{"compound": "trigonal HfPt2S3Se3", "space_group": "P3m1, trigonal", "method": "HSE06+D3(BJ)", "calculated widest gap in the density of states around E_F [eV]": 0.817, "calculated energy gap between occupied and unoccupied states [eV]": 0.817}
{"compound": "hexagonal Cu2Nb", "space_group": "P6/mmm, hexagonal", "system": "(10-11) facet, 10.5-Å-thick slab", "method": "N12", "remark": "doubtful: it includes the strain energy of another functional's geometry", "γ_surf [J m-2]": 2.15}
{"compound": "AlInSrTe4", "system": "(100)-cut slab, thickness t ≈ 12 Å (ordered-cell indices), S substitution at the outermost Te sites", "method": "v2-sregTM", "calculated E_g [eV]": 1.55}
{"compound": "orthorhombic AsCoFeLaN", "space_group": "Cmc21, orthorhombic", "method": "HSE", "remark": "doubtful", "maximum site-projected spin moment [μB]": 2.994}